Simulation summary

Q: What does optPBE-vdW give for the C_N defect (site 1 of 4) in Al₆GaN₇ in Imm2 (7.14% C)?
A: The net spin moment of the cell is 0.997 μB and the largest spin moment on one atom is 0.303 μB.

Task: estimate the PBEsol result for the v_Ho⁰ defect in zircon-type holmium orthovanadate (36-atom cell).
Answer: net spin moment of the cell 23 μB and largest spin moment on one atom 4.050 μB

Q: What does HSE06 give for the F_O defect in matlockite-type europium oxychloride (1 in 8)?
A: The net spin moment of the cell is 49 μB.

Task: estimate the mBEEF result for the C_S defect (site 4 of 5) in 15R-zinc sulfide (20% C).
Answer: net spin moment of the cell 2 μB and largest spin moment on one atom 0.749 μB